| Compound | Symmetry | Case | Method | Result |
|---|---|---|---|---|
| Cu2CdGeS3Te | Cm | Cl substituting for S (site 1 of 2), 1 in 12 | r²SCAN | ΔE_sub 0.32 eV |
| TiNiSi-type YPdAl | - | Al_i⁰ center, 24 atoms per supercell | r²SCAN | max. displacement of host atoms 0.725 Å |